HSE12s gives Ru2NiAl3 (P-3m1) (remark: without LO-TO splitting) a highest phonon wavenumber at q = 0 (without LO–TO splitting) of 365 cm^-1.
r²SCAN gives Cs2CaZn2Se3S (Cm) an electron band mass of 0.29 m₀.
MS1 gives In3GaPAs3 (R3m) a cell volume per atom of 26.7 Å^3/atom.
Stillinger-Weber (force field) predicts that CdZn5S4Se2 (P3m1) has a frequency of the lowest Γ-point optical mode (negative values denote imaginary frequencies) of 39.58 cm^-1.
r²SCAN predicts that In6As5N (P31m) (under biaxial strain of +1% in the (10-10) plane) has a frequency of the lowest Γ-point optical mode (negative values denote imaginary frequencies) of 46.97 cm^-1.
HSE06 gives Ga4BiSb3 (P-43m) a cell volume per atom of 29.7 Å^3/atom.
r²SCAN predicts that LaInS2 (R-3m) has a cell volume per atom of 29.1 Å^3/atom.
HISS gives Ca2Nb2O7 (calcium pyroniobate) (Cmc2_1) a computed band gap Eg of 5.23 eV. When Ca2Nb2O7 (phase not stated) is measured, the band gap is 4.3 eV (powder).
r2SCAN+rVV10 gives SnPbSi2O8 (C2/m) an electron band mass of 0.27 m₀.
HSE06 gives NaLiH4O2BrI (Pm) (under 4 GPa) a cell volume per atom of 13.8 Å^3/atom.
HSE06 gives RbF2 (I4/mmm) a cell volume per atom of 19.7 Å^3/atom.
PBEsol predicts that FeTaO4 (iron(III) tantalate) (I-4m2) (under biaxial strain of -2.4% in the (001) plane) has a Γ-point frequency of the computational cell's topmost phonon branch of 984.0 cm^-1, an E(ε) − E(0) of 13.41 meV atom⁻¹ and a mean biaxial stress (tension positive) of -7.298 GPa.
WC gives Ca2OTe (P4/nmm) (remark: doubtful: it includes the strain energy of another functional's geometry) a heat of formation of -2.33 eV per atom.
HISS predicts that YNi2Ga4 (I4/mmm) has a density of states within about 0.2 eV of the Fermi energy of 0.338 states/eV per atom.
MEAM (force field) gives MnFe2 (Cmcm) (under biaxial strain of -2.4% in the (100) plane) (remark: without LO-TO splitting) a highest phonon wavenumber at q = 0 (without LO–TO splitting) of 273 cm^-1.
GW (G₀W₀@r2SCAN) gives CaMg2Ga2N4 (Cm) a computed band gap Eg of 2.98 eV.